Relaxed structures from a DFT study of amorphous Ta72N18O10; melt-quenched

They can include metastable forms, forms that only their symmetry keeps from distorting, and reference structures, such as a clean host or a free molecule. Many lattices were held, and may come from another functional. Learned potentials proposed many of the starting structures, and made any amorphous part.

A cell of the glass (25 N, 14 O and 101 Ta atoms), relaxed in PBEsol with its volume free:
140
Lattice="12.7099 0 0 0 12.7099 0 0 0 12.7099" pbc="T T T"
Ta 5.036 7.579 0.039
Ta 2.731 0.548 0.123
Ta 6.482 9.88 0.101
Ta 10.106 1.684 0.363
Ta 8.171 12.116 0.504
Ta 8.691 4.234 0.734
O 3.022 6.992 0.682
Ta 11.677 4.076 1.053
O 1.954 9.347 1.135
N 4.762 9.357 1.327
Ta 0.365 1.479 1.437
Ta 4.151 5.364 1.35
Ta 10.431 6.624 1.422
N 1.002 3.611 1.521
Ta 1.338 5.829 1.544
O 10.905 8.693 1.63
Ta 1.035 11.252 1.606
Ta 7.211 6.327 1.718
Ta 6.143 3.602 1.852
Ta 8.671 9.268 1.86
N 9.928 3.118 1.955
Ta 0.277 8.534 2.019
Ta 10.757 12.148 1.981
Ta 3.015 3.032 2.061
N 5.192 7.012 2.241
Ta 5.508 1.012 2.269
Ta 4.52 11.197 2.428
Ta 3.241 8.243 2.476
Ta 8.308 1.726 2.667
Ta 6.207 8.818 2.795
Ta 2.746 0.522 2.945
N 4.446 4.435 3.108
Ta 10.988 1.792 3.211
Ta 10.748 9.879 3.416
Ta 7.315 11.6 3.379
Ta 0.375 3.481 3.511
N 6.581 2.569 3.629
Ta 10.154 4.607 3.566
O 10.538 6.699 3.59
N 1.71 8.969 3.647
Ta 8.445 7.046 3.932
Ta 2.595 5.114 3.962
Ta 12.635 6.422 3.957
Ta 0.144 12.423 4.094
Ta 5.178 6.368 4.243
Ta 7.474 4.469 4.303
Ta 4.745 3.152 4.637
Ta 2.578 10.725 4.609
N 11.377 3.199 4.699
N 6.654 8.009 4.69
N 2.212 0.156 4.905
Ta 0.127 9.381 4.934
Ta 9.731 12.388 4.892
N 11.415 11.011 4.983
Ta 4.663 12.698 5.082
Ta 2.156 2.301 5.184
Ta 2.574 7.702 5.158
Ta 8.2 9.451 5.237
Ta 5.16 9.6 5.183
Ta 7.048 1.467 5.375
N 1.39 5.855 5.498
Ta 9.562 2.728 5.598
Ta 10.559 7.36 5.674
Ta 12.051 4.643 6.033
Ta 12.031 1.626 6.055
O 7.743 3.468 6.221
Ta 7.063 11.708 6.362
Ta 6.764 6.996 6.523
O 9.802 9.092 6.55
Ta 3.181 5.06 6.681
Ta 9.053 5.253 6.741
Ta 11.85 11.655 6.835
Ta 1.707 0.039 6.887
Ta 0.582 7.044 6.965
Ta 6.077 4.305 7.06
Ta 4.123 2.321 7.2
N 4.964 6.039 7.207
O 4.074 0.337 7.334
O 7.314 0.827 7.433
Ta 4.157 7.93 7.353
Ta 1.49 9.717 7.39
Ta 4.218 11.074 7.447
Ta 9.389 0.835 7.546
Ta 11.544 9.04 7.717
Ta 1.163 2.781 7.753
Ta 9.369 10.77 7.776
Ta 6.577 9.473 7.879
Ta 8.77 7.969 8.104
O 1.801 4.781 8.2
Ta 10.971 3.319 8.268
O 2.356 11.375 8.251
O 6.09 11.506 8.314
Ta 11.027 6.279 8.507
O 4.452 9.485 8.723
Ta 12.063 0.643 8.893
N 9.567 4.598 8.97
O 8.532 12.004 9.198
Ta 4.965 5.985 9.326
N 10.335 1.708 9.43
Ta 3.212 3.814 9.444
Ta 7.91 5.621 9.473
O 1.921 9.484 9.519
Ta 6.921 0.514 9.611
Ta 0.48 8.051 9.61
Ta 4.204 0.865 9.659
Ta 6.041 3.211 9.719
Ta 0.427 4.754 9.735
Ta 11.767 10.744 9.869
N 0.624 12.249 10.079
Ta 1.716 1.469 10.181
Ta 6.611 7.99 10.241
Ta 5.399 10.756 10.217
Ta 8.829 2.941 10.252
Ta 3.428 8.318 10.286
Ta 2.464 11.405 10.349
Ta 10.533 8.244 10.433
Ta 8.348 10.254 10.536
Ta 9.767 0.08 10.714
N 4.677 4.48 10.782
N 5.672 1.523 11.026
N 1.726 7.243 10.997
Ta 11.797 2.519 11.091
Ta 10.345 5.058 11.24
N 5.095 9.056 11.329
Ta 3.07 5.785 11.541
Ta 6.344 5.151 11.926
Ta 12.657 6.576 11.944
Ta 12.429 12.455 12.005
N 0.892 1.583 12.094
N 10.592 7.1 12.137
Ta 4.419 2.888 12.167
Ta 1.574 3.581 12.244
Ta 8.426 7.348 12.153
N 1.758 11.435 12.341
Ta 5.367 12.541 12.301
Ta 7.237 2.04 12.386
N 8.584 9.906 12.575
Ta 3.478 10.231 12.646
N 10.315 12.294 12.639
Ta 10.688 10.178 12.67

A cell of the glass (25 N, 14 O and 101 Ta atoms), relaxed in PBEsol with its volume free:
140
Lattice="12.7147 0 0 0 12.7147 0 0 0 12.7147" pbc="T T T"
O 12.3 12.408 0.076
Ta 9.527 2.453 0.441
Ta 8.687 5.234 0.374
Ta 7.322 7.92 0.486
Ta 1.612 8.685 0.496
Ta 9.134 12.202 0.524
N 9.308 7.198 0.78
Ta 4.639 8.464 0.777
Ta 3.564 3.776 0.921
N 11.57 2.644 0.985
Ta 2.141 0.763 1.059
Ta 9.532 9.307 1.14
Ta 0.995 5.835 1.215
Ta 11.438 7.353 1.223
Ta 7.056 1.057 1.302
Ta 11.967 10.597 1.335
Ta 5.839 5.686 1.517
N 3.808 1.724 1.609
Ta 6.819 10.519 1.578
N 4.699 10.458 1.664
Ta 0.693 3.088 1.921
Ta 11.642 0.775 2.053
Ta 4.558 12.466 2.238
O 0.476 12.089 2.326
N 2.155 4.567 2.357
N 8.07 12.235 2.381
Ta 10.608 4.067 2.481
Ta 7.818 3.877 2.635
Ta 3.297 6.541 2.643
Ta 5.328 2.622 2.724
Ta 8.807 6.869 2.8
Ta 3.279 9.583 2.853
Ta 0.58 8.379 3.044
O 2.738 12.514 3.085
Ta 8.978 1.347 3.171
Ta 9.764 11.396 3.28
N 7.038 5.809 3.373
Ta 6.072 7.795 3.385
O 6.467 10.12 3.646
Ta 10.708 8.823 3.729
Ta 1.112 0.873 3.807
Ta 2.923 3.634 3.962
N 2.511 8.047 3.973
Ta 12.598 10.974 4.026
Ta 6.607 12.275 3.963
Ta 10.989 6.108 4.413
Ta 12.467 3.32 4.585
Ta 5.486 5.116 4.57
N 3.302 5.59 4.632
Ta 8.157 9.292 4.648
Ta 11.124 0.573 4.982
Ta 1.418 6.602 5
Ta 9.829 3.035 5.15
O 12.695 5.239 5.134
Ta 8.254 5.384 5.15
Ta 3.247 12.021 5.069
Ta 4.557 1.707 5.344
Ta 7.113 2.674 5.292
Ta 2.018 9.622 5.315
Ta 4.02 7.562 5.41
Ta 5.261 10.05 5.354
N 6.443 0.777 5.625
N 0.191 1.434 5.632
Ta 10.296 10.666 5.938
Ta 8.483 0.182 6
Ta 1.938 2.275 6.334
Ta 6.721 7.475 6.346
Ta 12.324 8.877 6.302
Ta 9.767 7.738 6.45
O 5.001 6.066 6.5
Ta 0.592 12.137 6.542
O 8.375 3.748 6.583
N 10.072 1.447 6.686
Ta 3.077 4.961 6.701
N 8.347 6.302 6.997
N 4.911 8.622 7.022
Ta 5.741 12.291 7.096
Ta 0.325 5.067 7.18
Ta 11.895 2.41 7.368
Ta 9.927 4.9 7.509
Ta 1.884 7.615 7.616
Ta 3.368 10.411 7.553
N 11.728 10.602 7.57
Ta 4.843 3.085 7.753
Ta 3.211 0.512 7.969
O 6.155 4.641 7.974
Ta 10.74 12.557 7.97
Ta 6.271 9.599 8.216
Ta 8.736 2.204 8.257
O 0.117 8.407 8.264
N 1.674 11.811 8.357
Ta 5.073 6.352 8.623
N 3.692 4.616 8.741
Ta 10.079 9.465 8.69
N 10.456 3.382 8.808
O 2.3 9.279 8.833
Ta 2.033 3.136 8.857
Ta 8.11 6.855 8.938
Ta 11.615 6.89 8.864
Ta 0.441 10.32 9.033
Ta 7.937 12.132 8.999
O 8.07 10.098 9.079
Ta 0.508 0.672 9.28
N 3.794 2.095 9.348
Ta 2.199 5.826 9.533
O 9.936 11.457 9.459
Ta 5.745 1.328 9.666
Ta 6.88 3.957 9.66
Ta 12.266 4.147 9.714
N 6.305 7.69 9.674
Ta 4.71 11.411 9.77
O 8.938 8.284 10.09
Ta 10.676 1.902 10.283
Ta 9.418 4.583 10.367
Ta 2.866 8.497 10.643
Ta 4.276 3.867 10.654
N 11.277 5.733 10.688
O 2.868 11.564 10.726
Ta 2.814 0.958 10.882
Ta 11.264 12.032 10.925
N 0.927 9.091 11.045
Ta 8.127 1.442 11.056
Ta 5.721 9.104 11.084
Ta 8.565 9.994 11.226
N 8.292 12.066 11.193
Ta 6.284 6.215 11.324
Ta 0.327 6.779 11.395
Ta 9.938 7.149 11.455
Ta 11.66 9.301 11.521
Ta 1.624 3.932 11.706
Ta 1.085 11.318 11.739
Ta 6.373 11.914 11.854
Ta 0.005 1.645 12.027
Ta 3.294 6.293 12.23
N 4.96 4.912 12.422
N 10.332 10.688 12.403
Ta 4.856 1.396 12.493
Ta 6.616 3.496 12.545
Ta 11.615 4.433 12.471
Ta 3.8 11.045 12.558

A cell of the glass (25 N, 14 O and 101 Ta atoms), relaxed in PBEsol with its volume free:
140
Lattice="12.746 0 0 0 12.746 0 0 0 12.746" pbc="T T T"
Ta 11.283 0.745 0.04
Ta 7.234 6.873 0.134
N 3.849 7.881 0.078
Ta 12.707 8.188 0.235
Ta 3.369 0.317 0.291
Ta 1.21 2.342 0.339
Ta 6.337 1.127 0.381
Ta 6.863 3.881 0.436
Ta 2.933 9.826 0.505
O 0.875 10.099 0.694
Ta 4.006 2.981 0.889
Ta 0.854 12.157 0.902
Ta 7.478 9.702 0.969
Ta 9.318 4.732 1.382
N 11.226 9.471 1.371
Ta 2.503 6.983 1.473
N 0.075 1.21 1.65
N 10.39 6.42 1.591
O 7.333 5.573 1.707
Ta 12.276 5.657 1.731
Ta 5.115 8.158 1.75
Ta 9.661 8.287 1.85
Ta 9.227 1.426 1.921
Ta 5.14 5.329 1.94
N 0.518 7.621 2.084
Ta 4.762 10.989 2.116
Ta 9.945 11.198 2.072
Ta 11.743 2.9 2.388
Ta 1.924 4.289 2.552
Ta 7.207 12.228 2.557
Ta 0.248 9.804 2.687
Ta 4.64 0.775 2.99
Ta 6.919 2.617 2.999
Ta 11.913 12.695 3.016
Ta 1.747 1.454 3.147
N 5.135 9.464 3.434
Ta 2.481 11.627 3.449
O 5.576 6.766 3.463
Ta 4.299 3.237 3.72
Ta 3.026 9.052 3.739
O 7.891 4.28 3.845
O 9.174 7.894 3.825
Ta 1.024 7.035 3.906
Ta 8.365 9.844 3.901
O 11.883 8.793 4.068
Ta 3.697 6.005 4.31
Ta 9.584 3.375 4.435
Ta 9.273 0.235 4.508
O 1.691 5.161 4.576
N 7.357 11.844 4.574
O 8.078 1.929 4.722
Ta 6.541 5.43 4.686
Ta 12.162 4.867 4.818
Ta 10.945 10.491 4.807
N 10.178 5.346 4.862
Ta 5.729 8.29 4.949
Ta 5.203 11.158 4.87
Ta 10.786 7.37 5.037
N 11.316 12.553 5.042
Ta 11.926 1.84 5.128
Ta 6.367 0.963 5.444
Ta 1.819 3.258 5.395
Ta 0.644 12.025 5.444
N 1.252 1.274 5.479
N 0.056 6.873 5.757
Ta 0.617 9.085 5.835
Ta 3.377 0.788 5.885
Ta 4.628 3.818 6.242
Ta 3.375 7.958 6.284
N 7.683 5.71 6.406
Ta 8.042 7.827 6.357
Ta 7.826 10.882 6.359
O 8.912 3.449 6.611
O 6.372 2.655 6.67
Ta 1.806 5.843 6.749
Ta 2.971 10.675 6.664
Ta 9.807 5.298 6.901
N 10.058 7.409 7.003
Ta 5.657 6.357 7.087
Ta 10.77 12.335 7.102
Ta 10.383 2.321 7.312
Ta 10.441 9.461 7.266
Ta 12.577 3.959 7.501
Ta 0.505 1.249 7.675
Ta 12.039 6.844 7.705
Ta 5.369 12.018 7.652
Ta 7.202 4.164 7.797
Ta 5.585 9.124 7.772
O 9.193 11.087 7.776
Ta 2.592 3.07 8.008
N 3.46 9.069 8.056
N 7.228 7.67 8.191
O 6.889 10.633 8.153
Ta 5.283 1.913 8.289
Ta 0.552 11.117 8.267
N 9.59 0.733 8.549
Ta 1.39 8.481 8.579
N 11.35 10.907 8.613
Ta 2.989 0.16 8.796
O 8.869 5.113 8.83
O 7.298 2.544 9.02
Ta 4.497 4.673 9.077
Ta 9.37 7.302 9.101
Ta 3.86 7.276 9.169
N 1.781 1.679 9.412
Ta 1.753 5.424 9.524
Ta 10.927 4.743 9.571
Ta 3.529 10.25 9.774
Ta 9.692 11.556 9.77
Ta 7.811 0.82 9.9
Ta 6.508 6.76 9.88
Ta 11.293 9.243 9.947
N 1.846 11.551 9.915
Ta 10.85 1.694 9.952
Ta 6.784 10.776 10.131
Ta 0.466 2.998 10.24
Ta 5.068 0.225 10.547
Ta 12.398 6.883 10.626
N 9.883 3.36 10.729
Ta 3.197 2.679 10.779
Ta 6.09 3.056 10.797
Ta 0.936 0.383 10.878
N 12.686 4.884 10.872
N 8.33 6.992 11.012
Ta 8.547 4.881 11.116
N 9.661 0.402 11.167
Ta 0.918 10.241 11.199
Ta 8.553 9.099 11.286
Ta 2.313 7.752 11.357
Ta 5.263 8.631 11.478
N 4.685 1.774 11.936
Ta 4.409 5.714 11.897
N 12.357 11.831 11.89
Ta 8.833 2.215 12.08
Ta 10.143 6.793 12.167
Ta 11.36 3.83 12.308
Ta 1.523 5.017 12.321
Ta 10.876 10.448 12.318
Ta 5.596 11.174 12.441
Ta 8.502 12.052 12.511

A cell of the glass (25 N, 14 O and 101 Ta atoms), relaxed in PBEsol with its volume free:
140
Lattice="12.7322 0 0 0 12.7322 0 0 0 12.7322" pbc="T T T"
Ta 11.246 0.695 0.016
Ta 7.16 6.857 0.047
N 3.839 7.902 0.093
Ta 3.382 0.235 0.314
Ta 1.194 2.256 0.284
Ta 6.773 3.926 0.33
Ta 12.666 8.183 0.327
Ta 6.282 1.099 0.351
Ta 2.97 9.883 0.528
O 0.901 10.072 0.729
Ta 3.935 2.944 0.868
Ta 0.825 12.121 0.879
Ta 7.746 9.526 0.991
Ta 2.499 7.007 1.477
N 11.288 9.492 1.491
N 0.05 1.19 1.634
Ta 9.126 4.593 1.598
O 7.156 5.609 1.604
N 10.015 6.37 1.683
Ta 5.16 8.18 1.735
Ta 9.282 1.405 1.937
Ta 5.017 5.313 1.883
Ta 12.036 5.848 1.855
Ta 4.913 10.981 2.083
Ta 9.915 11.145 2.111
N 0.562 7.662 2.174
Ta 9.87 8.266 2.269
Ta 11.773 2.935 2.357
Ta 1.804 4.268 2.532
Ta 7.234 12.316 2.525
Ta 0.296 9.825 2.746
Ta 6.884 2.639 2.892
Ta 4.656 0.78 2.969
Ta 11.874 12.695 3.013
Ta 1.757 1.451 3.092
O 5.586 6.693 3.409
N 5.299 9.481 3.444
Ta 2.544 11.642 3.381
O 8.066 4.417 3.498
Ta 4.292 3.226 3.688
Ta 3.099 9.085 3.743
Ta 7.844 9.806 3.751
Ta 1.117 7.031 3.954
O 11.82 8.856 4.1
O 9.022 7.987 4.152
Ta 3.714 5.959 4.29
Ta 9.601 3.413 4.438
Ta 9.28 0.306 4.534
O 8.058 2.031 4.628
O 1.709 5.123 4.575
Ta 6.605 5.369 4.596
N 7.359 11.875 4.551
Ta 10.823 10.492 4.814
Ta 12.191 4.865 4.864
N 10.206 5.348 4.889
Ta 5.67 8.195 4.932
Ta 5.243 11.197 4.856
N 11.309 12.528 5.049
Ta 11.922 1.843 5.099
Ta 10.863 7.332 5.075
Ta 6.372 0.997 5.373
Ta 1.835 3.225 5.375
Ta 0.652 11.985 5.402
N 1.252 1.245 5.459
Ta 3.381 0.777 5.842
N 0.125 6.853 5.782
Ta 0.594 9.084 5.853
Ta 4.649 3.806 6.209
Ta 8.126 7.88 6.196
N 7.728 5.701 6.317
Ta 3.377 7.914 6.27
Ta 7.934 10.864 6.304
O 6.381 2.649 6.642
O 8.935 3.442 6.603
Ta 2.98 10.648 6.642
Ta 1.859 5.793 6.772
Ta 9.817 5.308 6.915
Ta 5.745 6.327 7.014
N 10.072 7.422 7.035
Ta 10.756 12.316 7.098
Ta 10.409 2.322 7.312
Ta 10.525 9.457 7.306
Ta 12.587 3.954 7.515
Ta 0.521 1.229 7.633
Ta 5.36 12.01 7.588
Ta 12.061 6.81 7.732
Ta 5.634 9.081 7.713
Ta 7.224 4.154 7.752
O 9.22 11.047 7.811
Ta 2.576 3.04 7.99
N 3.49 9.05 8.01
O 6.898 10.654 8.034
N 7.28 7.642 8.117
Ta 5.271 1.904 8.246
Ta 0.573 11.079 8.249
N 9.611 0.729 8.557
Ta 1.392 8.447 8.594
N 11.377 10.943 8.681
Ta 2.98 0.149 8.791
O 8.856 5.083 8.838
O 7.289 2.552 8.995
Ta 4.45 4.665 8.988
Ta 3.879 7.275 9.145
Ta 9.398 7.267 9.098
N 1.752 1.657 9.404
Ta 10.915 4.716 9.574
Ta 1.718 5.421 9.587
Ta 3.541 10.22 9.731
Ta 6.511 6.688 9.778
Ta 9.707 11.573 9.784
Ta 7.792 0.841 9.9
N 1.863 11.506 9.921
Ta 10.789 1.736 9.978
Ta 11.316 9.209 9.952
Ta 6.734 10.801 10.008
Ta 0.451 2.971 10.265
Ta 5.048 0.216 10.523
Ta 6.041 3.073 10.726
Ta 12.302 6.846 10.726
Ta 0.859 0.33 10.818
Ta 3.163 2.697 10.763
N 9.891 3.383 10.83
N 12.657 4.866 10.92
N 8.299 7.026 10.945
Ta 8.596 4.932 11.145
N 9.594 0.433 11.168
Ta 8.435 9.153 11.152
Ta 0.918 10.21 11.213
Ta 2.297 7.749 11.355
Ta 5.239 8.571 11.426
Ta 4.324 5.658 11.752
N 4.661 1.772 11.897
N 12.276 11.739 11.871
Ta 8.785 2.222 12.121
Ta 9.99 6.964 12.321
Ta 11.35 3.906 12.387
Ta 1.492 4.995 12.419
Ta 10.792 10.325 12.362
Ta 5.736 11.083 12.388
Ta 8.502 12.012 12.507
